Computed values

(0 1 0) Ta₃MoCo₂ surface (Fmm2, orthorhombic), no spin
functional: r²SCAN
E_surf: 2.98 J/m²